{"compound": "CrMnTe2", "space_group": "P4/mmm", "method": "DFT (PBE)", "volume per atom [Å^3/atom]": 24}
{"compound": "tetragonal CoTiNbSi2", "space_group": "I-4m2, tetragonal", "method": "DFT (PBE)", "volume per atom [Å^3/atom]": 15}
{"compound": "orthorhombic Zn2MgTe3", "space_group": "Imm2, orthorhombic", "method": "DFT (PBEsol)", "theoretical electronic band gap [eV]": 1.5}
{"compound": "AlB2-type VB2", "system": "+0.8% [1-100] uniaxial strain", "method": "DFT (PBE)", "lattice constant a [angstrom]": 3.013, "c-axis lattice parameter [angstrom]": 3.024, "calculated density [g/cm^3]": 5.090, "average nearest-neighbor distance ⟨dNN⟩ [angstrom]": 1.922, "shortest B nearest-neighbour distance [angstrom]": 1.733, "distance from B to its farthest first-shell neighbor [angstrom]": 1.741, "experimental value": "unstrained VB2 (AlB2 type, P6/mmm): density 5.1 g/cm³ (X-ray density); unstrained VB2 (C32, P6/mmm): a = 2.998, c = 3.056 Å (V-rich)"}
{"compound": "CoBrCl", "system": "isolated sheet, strained +0.5% along both in-plane axes", "method": "MACE-MPA-0 (machine-learned potential)", "lowest zone-center optical phonon frequency (negative if imaginary) [cm⁻¹]": 69.17}
{"compound": "trigonal Pb3Ge13", "space_group": "P3m1, trigonal", "system": "under 1 GPa pressure", "method": "SCAN", "theoretical electronic band gap [eV]": 0.0}
{"compound": "Ti2Cl3I3", "space_group": "Amm2", "system": "+0.5% uniaxial strain along [100]", "method": "optB88-vdW", "magnetization M [μB per atom]": 0.0}
{"compound": "tetragonal CuNd2O4", "space_group": "I4/mmm, tetragonal", "system": "+3% [100] uniaxial strain", "method": "PET-OMat-S (machine-learned potential)", "elastic strain energy [meV atom⁻¹]": 5.400, "uniaxial stress (+ tensile, − compressive) [GPa]": 4.234}
{"compound": "tetragonal SnZrBa2O6", "space_group": "P4/mmm, tetragonal", "method": "MACE-MPA-0 (machine-learned potential)", "K0 [GPa]": 141}
{"compound": "bcc Rb", "method": "DFT (PBE)", "lattice constant a [angstrom]": 5.670, "calculated density [g/cm^3]": 1.557, "average nearest-neighbor distance ⟨dNN⟩ [angstrom]": 4.911, "experimental value": "a = 5.62 Å (bcc), density 1.53 g/cm³ (at STP)"}
{"compound": "orthorhombic ScBiO3", "space_group": "Pnma, orthorhombic", "method": "r2SCAN meta-GGA", "theoretical electronic band gap [eV]": 3.4}
{"compound": "monoclinic CaBAs", "space_group": "C2/m, monoclinic", "system": "(001)-plane biaxial strain: -2.4%", "method": "r2SCAN meta-GGA", "lattice constant a [angstrom]": 8.170, "b-axis lattice constant [angstrom]": 3.522, "c-axis lattice parameter [angstrom]": 9.335, "calculated density [g/cm^3]": 3.286, "average nearest-neighbor distance ⟨dNN⟩ [angstrom]": 2.225, "shortest As nearest-neighbour distance [angstrom]": 2.437}